1. bare Mo(110) vs. hydroxylated m-ZrO₂(1̄11), σ(μ-OH) = 4.5 nm⁻², initial uptake of MoO2Cl2 after the inhibitor pyridine (100 Pa; a full layer wherever it stays), precursor pressure at the surface 10 Pa: transition-state theory on optB88-vdW//r2SCAN+rVV10 (no better than guessing on published processes) (remark: r2SCAN+rVV10 missed its lab check on sticking probabilities; first steps on ideal surfaces, not a film's selectivity; this approach missed its lab check on selectivity; uptake on Mo(110) is rough; uptake on ZrO2 may be too high) log10(R_Mo(110)/R_ZrO₂) for uptake at 250 °C -3.1, log10(R_Mo(110)/R_ZrO₂) for uptake at 400 °C -3.5, log10(R_Mo(110)/R_ZrO₂) for uptake at 550 °C -3.7